Simulation summary

Task: estimate the RPA@r2SCAN result for Sr2Sn3O8 (C2/m).
Answer: ΔH_f -2.38 eV/atom

Task: estimate the PET-OMAD-S (machine-learned potential) result for B4N3P (Amm2).
Answer: ΔH_f -0.67 eV/atom

Q: What does rVV10 give for C2H6Cl2SSe (P21)?
A: The ΔH_f is -0.30 eV/atom.

Task: estimate the vdW-DF-C09 result for LaZnAl2Ga (I4mm).
Answer: ΔH_f -0.50 eV/atom

Q: What does HSE06 hybrid DFT give for ZnPo (P63mc)?
A: The ΔH_f is -0.38 eV/atom.

Q: What does optB86b-vdW give for Mg2Cd2SSe2Te (Amm2) (remark: doubtful: it includes the strain energy of another functional's geometry)?
A: The ΔH_f is -0.87 eV/atom.

Q: What does vdW-DF-cx give for Ni2VAl (Fm-3m) (remark: doubtful: it includes the strain energy of another functional's geometry)?
A: The ΔH_f is -0.40 eV/atom.

Q: What does SCAN give for Pd5Al2 (C2/c) (remark: doubtful: it includes the strain energy of another functional's geometry)?
A: The ΔH_f is -0.76 eV/atom.

Q: What does PET-OMat-S (machine-learned potential) give for YRu2P2 (P4/nmm)?
A: The ΔH_f is -0.95 eV/atom.

Q: What does DFT (PBEsol) give for Ca5MnSe6 (C2/m)?
A: The ΔH_f is -1.71 eV/atom.

Task: estimate the MS-B86bl result for Lu3SiN (Cmcm) (remark: doubtful: it includes the strain energy of another functional's geometry).
Answer: ΔH_f -0.93 eV/atom

Task: estimate the DFT (PBEsol) result for MnAl2PbO6 (R3) (remark: not the ground state).
Answer: ΔH_f -2.15 eV/atom

Task: estimate the PET-MAD-S 1.6 (machine-learned potential) result for LuCuZnAs2 (P3m1).
Answer: ΔH_f -0.75 eV/atom

Task: estimate the PET-OMat-S (machine-learned potential) result for TaNbTi4Mo2 (P-4m2).
Answer: ΔH_f -0.03 eV/atom

Task: estimate the DFT (PBEsol) result for CrNi2AuN (P4/mmm) (remark: not the ground state).
Answer: ΔH_f -0.18 eV/atom

Experimentally, ZnTe (F-43m) has a formation enthalpy of -28.1 kcal/mol (298 K).
Q: What does HSE06 hybrid DFT give for rock-salt ZnTe (Fm-3m)?
A: The ΔH_f is -0.26 eV/atom.

Task: estimate the DFT (PBEsol) result for HoTlSe2 (R-3m).
Answer: ΔH_f -1.30 eV/atom

Task: estimate the PET-OMat-S (machine-learned potential) result for Zr6FeHg5 (Immm).
Answer: ΔH_f -0.13 eV/atom

Q: What does HSE06 hybrid DFT give for LaRuCrSi2 (I-4m2) (remark: doubtful: it includes the strain energy of another functional's geometry)?
A: The ΔH_f is -0.72 eV/atom.

Measurements on WC (P-6m2) find a formation enthalpy of -40.2 kJ/mol (298 K).
Q: What does BLYP give for hexagonal WC (P-6m2)?
A: The ΔH_f is -0.20 eV/atom.

Task: estimate the DFT (PBEsol) result for Ag2SiS2Se (Imm2).
Answer: ΔH_f -0.32 eV/atom

Task: estimate the HSE06 hybrid DFT result for Au2NiSn (P4/mmm).
Answer: ΔH_f 0.00 eV/atom

Task: estimate the HSE06 hybrid DFT result for CaScS2 (R-3m).
Answer: ΔH_f -2.13 eV/atom

Q: What does WC give for Co3PtAl4 (Im-3m) (remark: doubtful: it includes the strain energy of another functional's geometry)?
A: The ΔH_f is -0.66 eV/atom.

Task: estimate the rSCAN result for CoReAs2 (P63/mmc) (remark: doubtful: it includes the strain energy of another functional's geometry).
Answer: ΔH_f 0.03 eV/atom

Q: What does PET-OMat-S (machine-learned potential) give for InAl3N3P (Cm)?
A: The ΔH_f is -0.66 eV/atom.

Q: What does BEEF-vdW give for RuNiAg2Al6 (Amm2) (remark: doubtful: it includes the strain energy of another functional's geometry)?
A: The ΔH_f is -0.21 eV/atom.

Task: estimate the DFT-LDA result for Mn8Te3Se5 (Cm) (remark: not the ground state; doubtful: it includes the strain energy of another functional's geometry).
Answer: ΔH_f 0.13 eV/atom

Q: What does HSE06 hybrid DFT give for CuGeF6 (P-1)?
A: The ΔH_f is -2.30 eV/atom.

Task: estimate the DFT (PBEsol) result for NiVO3 (R-3) (remark: doubtful).
Answer: ΔH_f -1.77 eV/atom

Q: What does MACE-MPA-0 (machine-learned potential) give for SrGeOSe2 (P212121)?
A: The ΔH_f is -1.51 eV/atom.

Task: estimate the r2SCAN+rVV10 result for Ga2SeTe2 (R-3m) (remark: doubtful: it relaxed to a cell whose proportions differ from the given one's by over 8%).
Answer: ΔH_f -0.27 eV/atom